r²SCAN with HSE06 band edges predicts that Zn_Zr in ZrO2 (space group P42/nmc, No. 137) (remark: a further charge may be stable) has a maximum stable charge state, q_max of 0.00 e.
r²SCAN on HSE06 geometries gives B on N's site next to a vacancy of N in h-BN (space group P63/mmc) (at the measured lattice, charge 0, spin 1/2, about Cs symmetry, nucleus: B with 1 N at 1.49 Å and 1 B at 1.63 Å, 1.63 Å from the atom with the most spin) (remark: the sign means little, as η is near 1) a nuclear quadrupole coupling constant of ¹¹B of 3.47 MHz.